| Crystal | Space group | System | Method | Result |
|---|---|---|---|---|
| Nb2GaLiO6 | Pmm2, No. 25 | at 8 GPa | PBEsol | density of states within about 0.2 eV of the Fermi level 0.367 states/eV per atom |
| aphthitalite (NaK3S2O8) | - | - | optB88-vdW | calculated smallest direct gap 5.476 eV |